DFT results

HSE06 hybrid DFT predicts that a Si vacancy near the SiO2 interface with fully relaxed (001)-oriented Si0.25Ge0.75 (8.0 Å into the Si0.25Ge0.75 from interface 1, at a site bonded to 3 Ge + 1 Si) (remark: one site in one model; includes a wider rearrangement of the stack; not converged with the cell's size; this method missed its lab check) has a defect transition level (0/-1) above E_V of Si0.25Ge0.75 of 0.18 eV, a distance below the Si0.25Ge0.75 CBM of the Fermi level at which charge states 0 and -1 have equal formation energy of 0.66 eV, a 0/-1 CTL referenced to the VBM of amorphous SiO2 of 4.54 eV, a trap depth below the conduction band of amorphous SiO2, 0/-1 transition of 2.93 eV, a defect transition level (-1/-2) above E_V of Si0.25Ge0.75 of 0.37 eV and a distance below the Si0.25Ge0.75 CBM of the Fermi level at which charge states -1 and -2 have equal formation energy of 0.46 eV.